transition-state theory on optB88-vdW//r2SCAN+rVV10 (no better than guessing on published processes) gives the initial uptake of tricarbonyl(trimethylenemethane)ruthenium after the inhibitor acetylacetone (enol) (100 Pa; a layer with a one-molecule gap in each cell wherever it stays) on bare Ru(0001) as against amorphous Ta<sub>2</sub>O<sub>5</sub> with 4.7 × 10¹⁴ OH/cm² (precursor at 10 Pa) (remark: r2SCAN+rVV10 missed its lab check on sticking probabilities; first steps on ideal surfaces, not a film's selectivity; one patch of a glass that a learned potential made; the limits are for a further step that takes 1 s or no time; the slab has a lower form; this approach missed its lab check on selectivity; uptake on Ru(0001) is rough) a minimum log10 ratio of the uptake rate on Ru(0001) to that on Ta<sub>2</sub>O<sub>5</sub> at 150 °C of 7.0 and an upper estimate of log10 of the uptake rate on Ru(0001) relative to Ta<sub>2</sub>O<sub>5</sub> at 150 °C of 10.3.